Computed values

1. tetragonal Ir3Ge (I4/mcm): r2SCAN shear modulus 118 GPa, E-modulus 313 GPa
2. hexagonal HfNiGa (P-62m): r2SCAN shear modulus 92 GPa, E-modulus 233 GPa
3. monoclinic BaBi2W4O16 (C2/c): r²SCAN+rVV10 shear modulus 29 GPa, E-modulus 73 GPa
4. cubic Zr3TaC4 (Pm-3m): r2SCAN shear modulus 197 GPa, E-modulus 470 GPa
5. orthorhombic WCoB (Pnma): r2SCAN shear modulus 215 GPa, E-modulus 537 GPa
6. trigonal CaSiTeO6 (P312): r2SCAN shear modulus 71 GPa, E-modulus 180 GPa
7. rhombohedral Ba2MgC6O6N6 (R-3): r2SCAN shear modulus 35 GPa, E-modulus 89 GPa
8. tetragonal SrBe2N2 (I4/mcm): r²SCAN+rVV10 shear modulus 77 GPa, E-modulus 189 GPa
9. triclinic V25O32 (P1): r²SCAN+U shear modulus 88 GPa, E-modulus 227 GPa
10. monoclinic C6H4BO2Br (C2/c): r²SCAN+rVV10 shear modulus 4 GPa, E-modulus 12 GPa
11. hexagonal Ti2AlN (P6_3/mmc): r2SCAN shear modulus 130 GPa, E-modulus 310 GPa; vs lab value: shear modulus 124 GPa (MAX phase, hexagonal), Young's modulus 285 GPa (211 MAX phase)
12. LiMnPO4 (Cc): r²SCAN+U shear modulus 23 GPa, E-modulus 62 GPa
13. In2Zr3Te6 (C2/m): r²SCAN+rVV10 shear modulus 24 GPa, E-modulus 58 GPa
14. tetragonal Ba2HCl2F (P4/nmm): r2SCAN shear modulus 20 GPa, E-modulus 52 GPa
15. pseudobrookite Fe2TiO5: r²SCAN+U shear modulus 73 GPa, E-modulus 193 GPa
16. rocksalt GaP (Fm-3m): r2SCAN shear modulus 37 GPa, E-modulus 100 GPa; vs lab value: GaP (F-43m): shear modulus 56.5 GPa, Young's modulus 140 GPa